crystal	space group	theory	nearest neighbours (Al–Al) [Å]	nearest neighbours (Mg–Al) [Å]	nearest neighbours (Tm–Al) [Å]	nearest neighbours (Tm–Mg) [Å]
Tm-Mg-Al compound Tm3Mg2Al2	#65	DFT-r2SCAN	2.61	2.97	3.04	3.32